Calculated properties

amorphous Ga-Zn-O with Ga:Zn = 2:1, Zn atom (bonded to 4 O; 3.43 Å from the defect) at interstitial H (charge -1; as a hydroxyl; nearest metals Ga at 2.4 Å, Zn at 2.5 Å, Ga at 2.7 Å, Zn at 2.8 Å and Ga at 2.9 Å)
functional: HSE06 on r2SCAN geometries
remark: such values missed their lab check; a learned potential made the glass; metals trap two of the electrons; includes a lasting rearrangement of the glass
⁶⁷Zn quadrupole coupling C_Q (eQV_zz/h): -19.0 MHz

amorphous In-Zn-O with In:Zn = 1:5, Zn atom (bonded to 4 O; 3.48 Å from the defect) at an O vacancy (charge 0; the missing O was bonded to 4 Zn; nearest metals Zn at 1.7 Å, Zn at 1.8 Å, Zn at 1.9 Å, Zn at 2.1 Å and Zn at 3.2 Å)
functional: HSE06 on r2SCAN geometries
remark: such values missed their lab check; a learned potential made the glass; it may ionize in a larger cell
⁶⁷Zn quadrupole coupling C_Q (eQV_zz/h): -16.5 MHz

amorphous In-Ga-Zn-O (In:Ga:Zn = 2:1:3), Zn atom (bonded to 4 O; 3.65 Å from the defect) at interstitial H (charge -1; as H on metal; nearest metals Zn at 1.7 Å, Zn at 1.7 Å, Zn at 2.5 Å, Zn at 2.7 Å and In at 3.0 Å)
functional: HSE06 on r2SCAN geometries
remark: such values missed their lab check; a learned potential made the glass; usually not the lowest form at this charge; includes a lasting rearrangement of the glass
⁶⁷Zn quadrupole coupling C_Q (eQV_zz/h): 37.0 MHz

a-InGaZnO4 (cooling rate 270 K/ps), Zn atom (bonded to 4 O; 3.36 Å from the defect) at an O vacancy (charge +2; the missing O was bonded to 1 In, 1 Ga and 1 Zn; nearest metals Zn at 1.9 Å, In at 2.2 Å, Zn at 2.5 Å, Ga at 3.1 Å and Zn at 3.4 Å)
functional: LAK on r2SCAN geometries
remark: such values missed their lab check; a learned potential made the glass; includes a lasting rearrangement of the glass
⁶⁷Zn quadrupole coupling C_Q (eQV_zz/h): 28.4 MHz

amorphous In-Zn-O with In:Zn = 1:1, Zn atom (neighbours O at 1.93, 1.97 and 2.00 Å; H at 1.68 Å; nearest metal Zn at 2.77 Å; 1.68 Å from the defect) at an O vacancy holding one H (charge +1; as H on metal; the missing O was bonded to 1 In and 2 Zn; nearest metals Zn at 1.7 Å, Zn at 1.9 Å, In at 2.2 Å, Zn at 3.3 Å and Zn at 3.5 Å)
functional: LAK on r2SCAN geometries
remark: such values missed their lab check; a learned potential made the glass
⁶⁷Zn quadrupole coupling C_Q (eQV_zz/h): 17.1 MHz
asymmetry parameter of the nuclear quadrupole interaction: 0.52

amorphous In-Ga-Zn-O (In:Ga:Zn = 1:3:6), Zn atom (bonded to 4 O at 1.97 to 2.09 Å), defect-free, quenched sample 8
functional: r2SCAN with semicore states
remark: such values missed their lab check; a learned potential made the glass
⁶⁷Zn quadrupole coupling C_Q (eQV_zz/h): 19.4 MHz

amorphous In-Ga-Zn-O (In:Ga:Zn = 2:3:1), Zn atom (bonded to 4 O at 1.92 to 2.11 Å), defect-free, quenched sample 8
functional: LAK on r2SCAN geometries
remark: such values missed their lab check; a learned potential made the glass
⁶⁷Zn quadrupole coupling C_Q (eQV_zz/h): -23.5 MHz

amorphous In-Zn-O with In:Zn = 2:1, Zn atom (bonded to 4 O; 3.52 Å from the defect) at an O vacancy holding two H (charge +2; as one H on metal and a hydroxyl; the missing O was bonded to 1 In and 2 Zn; nearest metals Zn at 1.7 Å, In at 2.1 Å, Zn at 2.5 Å, In at 3.4 Å and In at 3.5 Å)
functional: HSE06 on r2SCAN geometries
remark: such values missed their lab check; a learned potential made the glass; the sign means little, as η is near 1
⁶⁷Zn quadrupole coupling C_Q (eQV_zz/h): -17.5 MHz

amorphous In-Zn-O with In:Zn = 1:2, Zn atom (bonded to 4 O; 3.99 Å from the defect) at interstitial H (charge -1; as H on metal; nearest metals Zn at 1.7 Å, Zn at 2.0 Å, In at 2.0 Å, In at 2.8 Å and Zn at 3.3 Å)
functional: HSE06 on r2SCAN geometries
remark: such values missed their lab check; a learned potential made the glass; it may ionize in a larger cell; usually not the lowest form at this charge; the sign means little, as η is near 1
⁶⁷Zn quadrupole coupling C_Q (eQV_zz/h): 19.9 MHz

amorphous In-Ga-Zn-O (In:Ga:Zn = 5:1:6), Zn atom (bonded to 4 O; 3.74 Å from the defect) at two interstitial H from a split H2 (charge 0; as one H on metal and a hydroxyl; the metals nearest to either H are Zn at 1.7 Å, Zn at 1.8 Å, In at 2.7 Å, Zn at 2.7 Å and Zn at 2.7 Å)
functional: HSE06 on r2SCAN geometries
remark: such values missed their lab check; a learned potential made the glass
⁶⁷Zn quadrupole coupling C_Q (eQV_zz/h): 18.7 MHz

amorphous Ga-Zn oxide (Ga:Zn = 1:5), Zn atom (bonded to 4 O; 3.23 Å from the defect) at interstitial H (charge -1; as H on metal; nearest metals Zn at 1.7 Å, Zn at 1.7 Å, Ga at 2.9 Å, Zn at 3.2 Å and Zn at 3.2 Å)
functional: DFT-r2SCAN
remark: such values missed their lab check; a learned potential made the glass; usually not the lowest form at this charge
⁶⁷Zn quadrupole coupling C_Q (eQV_zz/h): -17.2 MHz
asymmetry parameter of the nuclear quadrupole interaction: 0.71

amorphous Ga-Zn-O with Ga:Zn = 1:2, Zn atom (bonded to 4 O at 1.91 to 2.12 Å) (the higher in coupling of 2 such), defect-free, quenched sample 7
functional: r2SCAN with semicore states
remark: such values missed their lab check; a learned potential made the glass
⁶⁷Zn quadrupole coupling C_Q (eQV_zz/h): 26.1 MHz

amorphous In-Ga-Zn-O (In:Ga:Zn = 1:1:4), Zn atom (bonded to 4 O; 3.55 Å from the defect) at an O vacancy with one H 3.6 Å away (charge -1; as H on metal; the missing O was bonded to 2 In and 2 Zn; the metals nearest to the vacant site are In at 1.8 Å, In at 2.1 Å, Zn at 2.3 Å, Zn at 2.4 Å and In at 3.5 Å)
functional: LAK on r2SCAN geometries
remark: such values missed their lab check; a learned potential made the glass; it may ionize in a larger cell; metals trap two of the electrons, and in HSE06 such forms are almost never as stable as charge +1
⁶⁷Zn quadrupole coupling C_Q (eQV_zz/h): 12.6 MHz

amorphous In-Ga-Zn oxide (In:Ga:Zn = 3:1:1), Zn atom (bonded to 4 O at 1.97 to 2.05 Å), defect-free, quenched sample 5
functional: LAK on r2SCAN geometries
remark: such values missed their lab check; a learned potential made the glass
⁶⁷Zn quadrupole coupling C_Q (eQV_zz/h): 15.6 MHz

amorphous In-Ga-Zn-O (In:Ga:Zn = 2:1:2), Zn atom (bonded to 5 O; to 4 O without the defect; 2.69 Å from the defect) at interstitial H (charge -1; as a hydroxyl; nearest metals In at 2.7 Å, Zn at 2.7 Å, Zn at 2.7 Å, Ga at 2.9 Å and Zn at 3.0 Å)
functional: DFT-r2SCAN
remark: such values missed their lab check; a learned potential made the glass; metals trap two of the electrons, and in HSE06 such forms are almost never as stable as charge +1; includes a lasting rearrangement of the glass
⁶⁷Zn quadrupole coupling C_Q (eQV_zz/h): -18.2 MHz
asymmetry parameter of the nuclear quadrupole interaction: 0.54

amorphous In-Zn-O with In:Zn = 1:3, Zn atom (bonded to 4 O at 1.92 to 2.01 Å), defect-free, quenched sample 7
functional: r2SCAN with semicore states
remark: such values missed their lab check; a learned potential made the glass
⁶⁷Zn quadrupole coupling C_Q (eQV_zz/h): 14.8 MHz